Calculated properties

## amorphous InGaZnO4, O atom (bonded to 2 In, 1 Ga and 1 Zn; 3.26 Å from the defect) (the lower in coupling of 2 such) at an O vacancy holding two H (charge +2; as one H on metal and a hydroxyl; the missing O was bonded to 1 Ga and 3 Zn; nearest metals Zn at 1.8 Å, Zn at 1.9 Å, Zn at 2.7 Å, Ga at 3.1 Å and In at 3.4 Å)
HSE06 on r2SCAN geometries results
remark: such values missed their lab check; a learned potential made the glass
¹⁷O quadrupole coupling constant (C_Q): 2.27 MHz

## layered hexagonal GaN alloyed with Sc (25% of the cation sublattice), flat layers imposed, clamped to the wurtzite phase's (0001) plane at -2% biaxial strain, one quasi-random Ga36Sc12N48 cell
HSE06 on r2SCAN+rVV10 geometries results
remark: this method missed its lab check
calculated energy band gap (counting any defect levels): 3.46 eV

## amorphous In-Ga-Zn-O (In:Ga:Zn = 2:1:2), Zn atom (bonded to 4 O; 2.31 Å from the defect) at interstitial H (charge -1; as a hydroxyl; nearest metals Zn at 2.3 Å, Zn at 2.4 Å, In at 2.5 Å, In at 2.7 Å and In at 3.3 Å)
LAK on r2SCAN geometries results
remark: such values missed their lab check; a learned potential made the glass; metals trap two of the electrons, and in HSE06 such forms are almost never as stable as charge +1; includes a lasting rearrangement of the glass; the sign means little, as η is near 1
⁶⁷Zn quadrupolar coupling constant C_Q: 21.4 MHz

## W(NtBu)2(NMe2)2 adsorbed on bare TiN(100), coverage 0.56 per nm², intact
vdW-DF2 results
shortest bond length between an N atom of the adsorbate and an Ti atom of the surface: 2.23 angstrom

## free pair of neutral carbon and chlorine atoms, lowest electronic state found, relative to the separate atoms
scalar-relativistic Hartree-Fock results
remark: not checked against measurements
E_int at R = 0.1 Å: 7743.8 eV
E_int at R = 0.125 Å: 5451.5 eV
E_int at R = 0.15 Å: 4044.2 eV
E_int at R = 0.2 Å: 2455.4 eV
E_int at R = 0.25 Å: 1591.6 eV
E_int at R = 0.3 Å: 1067.7 eV

## amorphous Si3N4 with surface densities of 4.3 NH2 and 4.3 NH per nm², tetrakis(dimethylamido)molybdenum adsorbed on a full inhibitor layer of acetylacetone (enol) (bound by Hacac + NH2* → C5H7O2* + NH3; 3.4 per nm²), 1.16 nm² cell, gas at 10 Pa
transition-state theory on HSE06-D3(BJ)//r2SCAN+rVV10 results
remark: not checked against measurements; one patch of a glass that a learned potential made; the slab has a lower form; with estimated vibrations
log10(θ) at adsorption-desorption equilibrium for the intact molecule, 250 °C, reactions ignored: -10.7

## Si(111) with a full monolayer of H, one bound to each top Si atom, Ru atom (in H2O4Ru; bonded to 4 O, and to 3 Si of the surface) of reacted RuO4 (split into Ru (on Si), 2 × OH (with H from the slab, on Si) and 2 × O (on Si)), coverage 0.87 per nm²
PBEsol ΔSCF on r2SCAN+rVV10 geometries results
remark: its lab check passed, but had no case like this; its calibration, in a metal, may not carry over; other products may be lower; less sure, as electrons probably drifted into a level that the hole pulls down; less sure for a transition metal in a compound
Ru 3d5/2 XPS binding energy referred to the vacuum level of the surface before adsorption and calibrated to a single measured peak: 283.33 eV

## reaction Mo(N(CH3)2)2(NH3)* → Mo(N(CH3)2)2(NH2)* + H* on Mo/N-terminated β-Mo2N(001)
harmonic transition-state theory on RPBE//rev-vdW-DF2 results
remark: the barrier may be too low, as DFT didn't follow the whole path
base-10 logarithm of the forward reaction rate constant in s⁻¹ at 200 °C: 4.7
base-10 logarithm of the forward reaction rate constant in s⁻¹ at 300 °C: 6.1
base-10 logarithm of the forward reaction rate constant in s⁻¹ at 400 °C: 7.0
common logarithm of the rate constant of the back reaction in s⁻¹ per site, at 300 °C and unit coverages: -0.1

## H3PO4-mediated Ge–O cleavage of Ge(OH)3-OSiH3 in water (cluster model for the oxide of SiGe), 3 further explicit waters, etchant at 1 mol/L, associative path
ωB97M-V/SMD//B3LYP-D4 results
remark: this method missed its lab check
Δ‡G at 25 °C (greatest increase from the reactants or any preceding local minimum): 38.9 kJ/mol
log10 of the pseudo-first-order Eyring rate constant per bond in s⁻¹ at 25 °C and 1 mol/L etchant: 6.0
log10 of the bimolecular Eyring rate constant per bond (L mol⁻¹ s⁻¹, 25 °C, dilute limit): 6.0

## MoOBr2 on Si-terminated tetragonal MoSi2(112)
rev-vdW-DF2 results
remark: some starts fell apart, so it may be short-lived
closest Mo(ads)–Si(surf) contact: 2.47 angstrom
shortest Mo(adsorbate)–Mo(surface) bond length: 3.10 angstrom
closest Br(ads)–Si(surf) contact: 2.43 angstrom
closest O(ads)–Si(surf) contact: 1.66 angstrom
closest O(ads)–Mo(surf) contact: 2.31 angstrom
longest Mo-Br bond length in the adsorbate: 2.68 angstrom

## amorphous In-Zn oxide (In:Zn = 1:5), O atom (bonded to 3 In and 1 Zn at 2.14 to 2.26 Å), defect-free, quenched sample 2
HSE06 on r2SCAN geometries results
remark: such values missed their lab check; a learned potential made the glass
¹⁷O quadrupole coupling constant (C_Q): 3.45 MHz

## single-silanol-terminated (101) surface of α-cristobalite SiO2 with a hydroxyl density of 4.9 nm⁻², etch step (*O)3Si(SH) + HCl(g) → (*O)3SiCl + H2S(g) (HCl replacing SH), 1.63 nm² cell
HSE06-D3(BJ)//r2SCAN+rVV10 with a ωB97M-V cluster correction results
remark: r2SCAN+rVV10 missed its lab check on barriers; a higher saddle may lie on the way; a lower path may exist; the saddle covers only a later part of the step
ΔE‡ relative to the adsorbed reactants: 1.21 eV
saddle-point energy relative to the separated-reactant asymptote: 0.91 eV
overall activation energy (maximum energy rise from any state to any later state, desorption included): 1.24 eV

## amorphous In-Ga-Zn oxide (In:Ga:Zn = 5:1:3), O atom (bonded to 1 In and 2 Zn; 3.34 Å from the defect) at an O vacancy holding one H (charge -1; as H on metal; the missing O was bonded to 1 Ga and 2 Zn; nearest metals In at 1.6 Å, In at 1.8 Å, Zn at 1.9 Å, Zn at 3.5 Å and In at 3.6 Å)
r2SCAN meta-GGA results
remark: such values missed their lab check; a learned potential made the glass; it may ionize in a larger cell; metals trap two of the electrons, and in HSE06 such forms are almost never as stable as charge +1
¹⁷O quadrupole coupling constant (C_Q): 2.68 MHz
asymmetry ηQ of the quadrupole coupling tensor: 0.59

## clean (110) surface of molybdenum, reaction [C5H14NSi]* + Hf(NMe2)4 → NMe2* + [C5H14NSi]Hf(NMe2)3* (Hf(NMe2)4 = tetrakis(dimethylamido)hafnium) at a full inhibitor layer of (dimethylamino)trimethylsilane (bound by SiMe3(NMe2) → SiC5H14N* + ½ H2; 2.0 per nm²), 1.54 nm² cell, gas at 10 Pa
transition-state theory on optB88-vdW//r2SCAN+rVV10 results
remark: not checked against measurements; with estimated vibrations
base-10 logarithm of the unimolecular rate constant from the adsorbed state in s⁻¹ at 250 °C: -14.4

## interstitial C atom beneath the Rh(110) surface, 1.6 C atoms/nm², most stable site 2.15 to 4.3 Å deep
RPBE on rescaled rev-vdW-DF2 geometries results
remark: the same calculation in rev-vdW-DF2 missed its lab check on pure metals
C absorption energy relative to CH4(g) − 2 H2(g) (negative if exothermic): 2.36 eV
energy difference ΔE with respect to C at the surface adsorption site: 0.90 eV

## freestanding (110)-oriented nonpolar Pbcn HfO2 thin film with a thickness of 4 cation layers, indexed on a 4.9 × 5.7 × 5.2 Å cell, with 2 H2O taken up on each face per 39 Å² cell
one-shot HSE06 on r2SCAN+rVV10 orbitals and geometries results
remark: not checked against measurements
energy above the monoclinic bulk (space group P21/c), with H2O referenced to the free molecule at 0 K: 62.6 meV per cation
bulk energy of the parent phase with respect to monoclinic P21/c bulk: 65.4 meV per cation

## hydroxylated α-Al2O3(0001), with 15.3 bridging OH per nm², C atom (in C10H24MoN3; bonded to N and 3 C; one of 2 alike) of the adsorbed product of the step O-H* + Mo(NtBu)2(NMe2)2 → O-Mo(NtBu)2(NMe2)* + HNMe2, coverage 0.73 per nm²
HSE06 ΔSCF on r2SCAN+rVV10 geometries results
remark: its lab check passed, but had no case like this; the product may have lower forms
C 1s XPS binding energy referred to the vacuum level of the surface before adsorption and calibrated to a single measured peak: 290.62 eV

## intermediate of the gas-phase ligand exchange Al(CH3CH(CH3)O)(CH3)2 + AlCl3 → Al(CH3CH(CH3)O)(CH3)Cl + Al(CH3)Cl2, singlet, with both the old and the new bonds
ωB97X-D3(BJ) results
entropy change from the isolated reactants at 298 K and 1 bar: -201.6 J/(mol K)
r(Al–Al) for the extra bond between the two reactant fragments: 2.78 angstrom
Mayer bond order (MBO) of the additional Al···Al interaction between the reactants: 0.15
q_Hirshfeld (first reactant fragment): 0.09 e

## the gas-phase reaction GeH3(CF3) → GeH2 + CHF3
CCSD(T)//PBE0-D3(BJ) results
remark: not checked against measurements
reaction enthalpy at 298 K: 113.8 kJ/mol

## monoclinic ZrO2 [P21/c], Cl on O's site, charge -1, on the O site with 3 Zr at 2.05 to 2.16 Å, atom: Zr with 6 O at 2.14 to 2.25 Å and 1 Cl at 2.44 Å, 2.4 Å from the defect
HSE06 ΔSCF on r2SCAN geometries results
remark: such values missed their lab check, which had only other elements; less sure, as charge may have moved towards the hole
ΔBE(Zr 3d) vs. defect-free bulk: -3.01 eV

## amorphous In2O3, 15 O atoms (those within 4 Å of the defect) at an O vacancy holding one H (charge -1; as H on metal; the missing O was bonded to 3 In; nearest metals In at 2.1 Å, In at 2.4 Å, In at 2.5 Å, In at 3.2 Å and In at 3.6 Å)
r2SCAN meta-GGA results
remark: not checked against measurements; a learned potential made the glass; it may ionize in a larger cell; metals trap two of the electrons, and in HSE06 such forms are almost never as stable as charge +1; includes a lasting rearrangement of the glass; without the cell's charged background, about 0.2 eV higher per unit of positive charge
average O 1s XPS binding-energy shift (initial-state approximation, referenced to the same atoms without the defect): -0.10 eV

## H_i at the a-SiO2/a-InGaZnO4 interface (model no. 2), 3.5 Å into the amorphous InGaZnO4 from interface 2, bonded to 1 O at charge +1, bonded to 1 Ga + 1 In at charge -1
HSE06 hybrid DFT results
remark: one site in one model; a metastable level; the glass itself may hold the carrier; not converged with the cell's size; a charge may be bound only by the small cell; this method missed its lab check
E − EV of amorphous InGaZnO4 for the vertical 0 → -1 transition: 1.99 eV
structural relaxation energy after vertical charging, q = 0 to q = -1: 1.28 eV
E − EV of amorphous InGaZnO4 for the vertical -1 → 0 transition: 0.11 eV
structural relaxation energy after vertical charging, q = -1 to q = 0: 0.61 eV
ΔQ between the relaxed geometries of charge states 0 and -1: 4.8 amu^½ Å

## anatase titanium dioxide [I41/amd, no. 141], Cr incorporated on the Ti sublattice (Cr_Ti)
HSE06 hybrid DFT results
remark: less sure for a partly filled d or f shell; the host's gap is unsure; this method missed its lab check
E(+/0) - E_VBM: 1.21 eV
E_CBM - E(+/0): 2.48 eV
E(0/-) - E_VBM: 1.81 eV
E_CBM - E(0/-): 1.87 eV

## the aqueous equilibrium [TiO(H2O)5]²⁺ + C2H4O2 ⇌ [TiO(C2H4O2)(H2O)4]²⁺ + H2O, ligand, in any protonation state: acetate
ωB97M-V/SMD//B3LYP-D4 with 12 explicit outer waters results
remark: not checked against measurements, and ωB97M-V/SMD's mean absolute error on binding constants is 1.8 log units
decadic logarithm of Keq at 25 °C: -0.6
ΔrG⦵(25 °C): 3.7 kJ/mol

## amorphous In-Ga-Zn-O (In:Ga:Zn = 2:1:1), O atom (bonded to 1 Ga and 2 Zn; 3.32 Å from the defect) at interstitial H (charge -1; as a hydroxyl; nearest metals Zn at 2.5 Å, Zn at 2.6 Å, In at 2.6 Å, In at 2.8 Å and Ga at 2.8 Å)
r2SCAN meta-GGA results
remark: such values missed their lab check; a learned potential made the glass; metals trap two of the electrons, and in HSE06 such forms are almost never as stable as charge +1; includes a lasting rearrangement of the glass
¹⁷O quadrupole coupling constant (C_Q): 3.98 MHz
asymmetry ηQ of the quadrupole coupling tensor: 0.77

## decomposition of chemisorbed or physisorbed CH3N(CH3)CHCH2 to surface-bound CH3N(CH3)CCH2 and H on Al/Ni-terminated NiAl(110)
optB88-vdW//rev-vdW-DF2 results
remark: the same calculation in rev-vdW-DF2 missed its lab check
transition-state energy relative to the adsorbed reactant: 1.05 eV
saddle-point energy with respect to the gaseous reactant: 0.14 eV

## gas-phase dissociation HfCpBr3⁻ → HfCpBr2 + Br⁻
ωB97M-V//ωB97X-D3(BJ) results
remark: not checked against measurements
fragmentation energy at 0 K: 2.02 eV

## clean (111) surface of copper, reaction Hf(NMe2)4 → Hf(NMe2)3* + NMe2* (Hf(NMe2)4 = tetrakis(dimethylamido)hafnium) at a full inhibitor layer of diethyl sulfide (bound by Et2S → C4H9S* + ½ H2; 2.7 per nm²), less one molecule per cell,, 1.48 nm² cell, gas at 10 Pa
transition-state theory on optB88-vdW//r2SCAN+rVV10 results
remark: not checked against measurements; an unconfirmed saddle; the inhibitors move aside, over an unknown barrier; the product can fall back, so it assumes a further step that takes 1 s; with estimated vibrations
log10(net TOF / s⁻¹) at 150 °C, without competing reactions: -19.6
log10(net TOF / s⁻¹) at 250 °C, without competing reactions: -19.4
log10(net TOF / s⁻¹) at 350 °C, without competing reactions: -19.2

## reaction Ru(CH2CHCHCH2)(PhEt)(g) → Ru(s) + PhEt(g) + CH2CHCHCH2(g), PhEt: ethylbenzene
optB88-vdW//rev-vdW-DF2 results
remark: this method missed its lab check, putting depositions too far uphill
ΔEel for the reaction: -0.91 eV
reaction Gibbs energy at 200 °C with all gaseous species at partial pressures of 1 bar: -1.88 eV
reaction Gibbs energy at 300 °C with all gaseous species at partial pressures of 1 bar: -2.07 eV
reaction Gibbs energy at 400 °C with all gaseous species at partial pressures of 1 bar: -2.26 eV

## perovskite SrTiO3 with 1 Sr replaced by La and 1 Ti by Al in a supercell of 4 formula units, lowest arrangement found, (001) film clamped to the lattice of SrVO3, space group P2, pseudocubic axes a ≤ b
DFT (PBEsol) results
remark: not checked against measurements; for one orientation of the dopants
a: 3.811 angstrom
lattice constant b: 3.811 angstrom
cell length c: 3.915 angstrom
cell volume divided by the number of formula units: 56.85 Å³
average bond angle at anions shared by neighboring octahedra: 170.6 degrees

## gaseous [BH2Me]2
PBE0-D3(BJ) results
dipole moment of the molecule, μ: 0.00 D
HOMO level: -8.84 eV
calculated HOMO–LUMO gap: 8.55 eV
zero-point vibrational correction: 317.0 kJ/mol
molar entropy under standard conditions of pressure, 298 K: 309 J/(mol K)
strongest infrared absorption peak, harmonic wavenumber: 1724 cm-1

## polar orthorhombic (Pca21) Hf0.5Zr0.5O2 with Cr on 12.5% of the cation sites and compensating vacancies on 3.12% of the O sites, stress-free, one quasi-random Hf14Zr14Cr4O62 cell
DFT-LDA results
remark: not checked against measurements
lattice constant a: 5.173 angstrom
b: 4.970 angstrom
c-axis length: 4.992 angstrom